Calculated properties

Compound; Space group; System; Functional; Remark; Result
Ba2Ir2RhAuB4; C222, No. 21; -; rev-vdW-DF2; -; density of states within about 0.2 eV of the Fermi energy 0.356 states/eV per atom
ordered Sn0.125Si0.875; P3m1, No. 156; -2.4% uniaxial deformation along [1-100], cell otherwise fixed; vdW-DF3-opt1; -; density of states within about 0.2 eV of the Fermi energy 0.097 states/eV per atom
TiNbSiC; P6_3mc, No. 186; -; SG4; -; density of states within about 0.2 eV of the Fermi energy 0.396 states/eV per atom
Sc2AlP; Cmcm, No. 63; -; r2SCAN meta-GGA; -; density of states within about 0.2 eV of the Fermi energy 0.365 states/eV per atom
Zn2Cu; P4/nmm; -3.6% biaxial strain in the (001) plane; DFT-LDA; -; density of states within about 0.2 eV of the Fermi energy 0.216 states/eV per atom
PdNi3Si4; Amm2, No. 38; ε_biax = -1% in the (100) plane; vdW-DF-cx; -; density of states within about 0.2 eV of the Fermi energy 0.271 states/eV per atom
Hf4AlB2Te; P-6m2, No. 187; -; TM; -; density of states within about 0.2 eV of the Fermi energy 0.501 states/eV per atom
Ti2Si; P4/nmm, No. 129; -; HSE06 hybrid DFT; -; density of states within about 0.2 eV of the Fermi energy 0.595 states/eV per atom
YTiN2; R-3m, No. 166; -; MS-PBEl; -; "density of states within about 0.2 eV of the Fermi energy 0.314 states/eV per atom; average electron speed at the Fermi level 5.994 10⁵ m/s"
Si4C3Ge; P-43m, No. 215; pressure: 16 GPa; HSE12; -; density of states within about 0.2 eV of the Fermi energy 0.062 states/eV per atom
ordered SnS0.5Se0.5Te; P3m1, No. 156; -; DFT-LDA; -; density of states within about 0.2 eV of the Fermi energy 0.349 states/eV per atom
InGa2AsSb2; P3m1, No. 156; under biaxial strain of -3.6% in the (0001) plane, other dimensions fixed; HSE06 hybrid DFT; -; density of states within about 0.2 eV of the Fermi energy 0.037 states/eV per atom
Zr2NbAg; P4/mmm, No. 123; -; GGA-PBEsol; -; "density of states within about 0.2 eV of the Fermi energy 1.011 states/eV per atom; average electron speed at the Fermi level 3.387 10⁵ m/s; Hill-averaged shear modulus GH 35.49 GPa; aggregate Young's modulus Y (VRH) 96.93 GPa; c11 154.5 GPa; c12 126.0 GPa"
Y2Co2RhSn; C2/m, No. 12; in the Y2Co2RhGe lattice; PBEsol+SOC; -; density of states within about 0.2 eV of the Fermi energy 0.839 states/eV per atom
Mo8FeW; P-1, No. 2; -; rev-vdW-DF2; not the ground state; "density of states within about 0.2 eV of the Fermi energy 0.714 states/eV per atom; degree of spin polarisation around EF 9.88 %; largest on-site spin moment 2.290 Bohr magnetons"
Sr2CuN2; I4/mmm, No. 139; -; rSCAN; -; density of states within about 0.2 eV of the Fermi energy 0.753 states/eV per atom
CrC; Cmcm, No. 63; in the CrB lattice; DFT-LDA; -; "density of states within about 0.2 eV of the Fermi energy 0.771 states/eV per atom; average electron speed at the Fermi level 3.065 10⁵ m/s"
V3TiC4; Cmmm, No. 65; -; optB86b-vdW; -; density of states within about 0.2 eV of the Fermi energy 0.524 states/eV per atom
BaPtInSn2; Imm2, No. 44; -; r2SCAN+SOC; -; density of states within about 0.2 eV of the Fermi energy 0.400 states/eV per atom
MgTaN2; I4_1/amd, No. 141; -; GGA-PBEsol; -; density of states within about 0.2 eV of the Fermi energy 0.217 states/eV per atom
ZrTiCu; P4/mmm; -; optB86b-vdW; -; density of states within about 0.2 eV of the Fermi energy 0.635 states/eV per atom
TaMnIrNi; Pmmm, No. 47; in the VMnIrNi lattice; GGA-PBEsol; -; "density of states within about 0.2 eV of the Fermi energy 0.679 states/eV per atom; average electron speed at the Fermi level 3.876 10⁵ m/s; degree of spin polarisation around EF 1.53 %; largest on-site spin moment 1.284 Bohr magnetons"
HfMo2NbN4; Pmm2, No. 25; -; HSE06 hybrid DFT; doubtful: the average over energy may be far from the value at the Fermi level itself, and can even change the other way; density of states within about 0.2 eV of the Fermi energy 0.236 states/eV per atom
YbNi4Zn; F-43m; -; HSEsol; doubtful; "density of states within about 0.2 eV of the Fermi energy 0.441 states/eV per atom; degree of spin polarisation around EF -58.26 %"